First-principles data

Compound, Space group, Case, Theory, Remark, Result
Cs2AgCuTe2, #187, -, vdW-DF-cx, -, formation energy from the elements -0.60 eV atom⁻¹
Cu3FeSe4, #215, -, DFT (r2SCAN), -, elastic Debye temperature θ_D 214.2 K
Fe2CuCo2NiCdGa, #25, 1 + 1 superlattice, MGGAC, -, mean density of states in a window of roughly ±0.4 eV centred on E_F 0.480 states/eV per atom; spin polarisation in the vicinity of the Fermi level -37.03 %; largest on-site spin moment 3.078 μB
TaNb2Ge2, #127, -, TM, doubtful: it includes the strain energy of another functional's geometry, formation energy from the elements -0.56 eV atom⁻¹
U2SbAsSe2, #115, 1 + 1 superlattice, SevenNet-0 (machine-learned potential), -, elastic Debye temperature θ_D 205.5 K
Ba3GeO, #221, -, LAK, doubtful: it includes the strain energy of another functional's geometry, formation energy from the elements -1.41 eV atom⁻¹
ordered Ta0.5Nb0.5Cr2, #216, -, DFT (r2SCAN), -, mean density of states in a window of roughly ±0.4 eV centred on E_F 0.989 states/eV per atom
ordered Al0.5Ga0.5N, #160, 1 + 1 superlattice, PET-MAD-S 1.6 (machine-learned potential), -, compression modulus 196 GPa
TbYCuInC, #25, 2 + 2 superlattice, hybrid DFT (HSE06), -, total magnetic moment per atom 1.26 μB per atom
Hf2Ga, #140, -, DFT (PBEsol), -, formation energy from the elements -0.42 eV atom⁻¹
HfScNb2, Cmm2, -, vdW-DF2, -, cell volume per atom 21.5 Å3/atom
Zr2Mn2GaGeC2, P3m1, 2 + 2 superlattice, PET-OMat-S (machine-learned potential), -, isotropic shear modulus μ (Hill approximation) 77.58 GPa; VRH-averaged elastic modulus E 195.8 GPa; Poisson's ratio (Hill) 0.262; polycrystalline longitudinal elastic wave velocity v_l 5.922 km s⁻¹; isotropic aggregate V_S 3.362 km s⁻¹; elastic Debye temperature θ_D 463.1 K
HfTiInAl, #99, -, MVS, -, mean density of states in a window of roughly ±0.4 eV centred on E_F 0.704 states/eV per atom
BGe2As, #122, -, DFT (r2SCAN), -, formation energy from the elements 0.03 eV atom⁻¹
scheelite-type BaMoO4, -, -, HSE06+BSE, -, binding energy E_bind of the lowest momentum-direct exciton 1.999 eV; lowest bright exciton energy 3.837 eV; n(589 nm) with excitonic effects 1.990
MgCu2SnTe4, #111, -, hybrid DFT (HSE06), -, calculated electronic band gap 0.00 eV